Computed values

compound; space group; case; theory; remark; WF [eV]; measured
orthorhombic YTlGe (yttrium thallium germanide); Cmcm; (010)-oriented surface, thickness t = 5.2 Å; DFT-PBE; -; 3.68; -
hexagonal close-packed Ru; -; (10-10)-oriented surface, thickness t = 9.3 Å; PBE+rVV10L; -; 4.85; work function = 4.6 eV (single crystal, (10-10) face, recommended from several methods)
cubic TaNiSi (tantalum nickel silicide); F-43m; (110)-oriented surface, thickness t = 7.9 Å; DFT-PBE; -; 4.81; -
tetragonal Ti2Mo2CN; I-4m2; (100)-oriented surface, thickness t = 4.2 Å; DFT (r2SCAN); -; 3.88; -
alpha-Sn; Fd-3m; (111)-oriented surface, H-terminated 11.5 Å slab; PBEsol+D3(BJ); -; 4.63; -
orthorhombic NiSi (nickel silicide); Pmmn; (110)-oriented surface, thickness t = 8.8 Å; DFT (LDA); -; 4.93; NiSi (Pnma): work function = 4.82 eV
ZrTi2N3; P-3m1; (10-10) surface, 10.6 Å film; DFT-PBEsol; -; 4.00; -
Pb2CGe; R3m; (11-20) surface, 8.2 Å film; DFT-PBEsol; -; 3.86; -
Ni2PAs; P-6m2; (11-20) surface, 5.2 Å film; DFT-PBEsol; -; 4.83; -
monoclinic BiSb3SeTe5; Cm; (010)-oriented surface, thickness t = 6.4 Å; PBE+D4; -; 4.62; -
tetragonal CaCu2Si2 (calcium copper silicide); I4/mmm; (100)-oriented surface, thickness t = 6.1 Å; DFT (r2SCAN); -; 4.13; -
trigonal TaNbC (tantalum niobium carbide); P3m1; (11-20)-oriented surface, thickness t = 7.8 Å; DFT-PBEsol; -; 3.58; -
PdRu3; Pm-3m; (111) surface, 8.7 Å film; DFT-PBEsol; -; 5.17; -
ordered Hf0.4Zr0.6S2; -; point defect As_S (site 1 of 5) in a sheet, 10% As doping; DFT-PBEsol; -; 6.09; -
hexagonal K3P (potassium phosphide); P6_3/mmc; (10-10)-oriented surface, thickness t = 9.9 Å; DFT-PBE; -; 1.97; -
tetragonal Hf2TiC3 (hafnium titanium carbide); I4/mmm; (001)-oriented surface, thickness t = 13.5 Å; r²SCAN+rVV10; doubtful; 4.10; -